Calculations on Ca₆N₃IBr₂ [P3̄m1] with DFT-r2SCAN yield a density of 3.72 g cm⁻³, an energy relative to competing phases of 4 meV atom⁻¹ and a cohesive energy per atom of 4.12 eV/atom. Calculations on FeIr2 [Immm] with DFT-r2SCAN yield a density of 17.97 g cm⁻³, an energy relative to competing phases of 97 meV atom⁻¹, a cohesive energy per atom of 6.35 eV/atom and a density of states at the Fermi energy of 0.95 per eV per atom. Calculations on Co₃MnGe₂ [P3̄m1] (spin-restricted) with DFT-r2SCAN yield a density of 9.33 g cm⁻³, a cohesive energy per atom of 3.98 eV/atom and a density of states at the Fermi energy of 1.201 per eV per atom. Calculations on Fe₃TbB₂ [P6/mmm] with DFT-r2SCAN yield a density of 8.18 g cm⁻³, an energy relative to competing phases of 86 meV atom⁻¹ and a density of states at the Fermi energy of 0.45 per eV per atom. With rev-vdW-DF2, we obtain for BiTeS₄ [P2/m] a density of 5.22 g cm⁻³, an energy relative to competing phases of 136 meV atom⁻¹ and a density of states at the Fermi energy of 0.62 per eV per atom. With DFT-r2SCAN, we obtain for Hf₄C₃N [R3̄m] a density of 12.89 g cm⁻³, an energy relative to competing phases of 8 meV atom⁻¹, a cohesive energy per atom of 7.98 eV/atom and a density of states at the Fermi energy of 0.14 per eV per atom. With DFT-PBEsol, we obtain for La₄GeTe₃ [Cmmm] a density of 6.55 g cm⁻³, an energy relative to competing phases of 4 meV atom⁻¹ and a density of states at the Fermi energy of 0.43 per eV per atom. Calculations on Ta2Be3Zn [P63/mmc] with r2SCAN+rVV10 yield a density of 10.37 g cm⁻³, an energy relative to competing phases of 20 meV atom⁻¹, a cohesive energy per atom of 5.21 eV/atom and a density of states at the Fermi energy of 0.49 per eV per atom.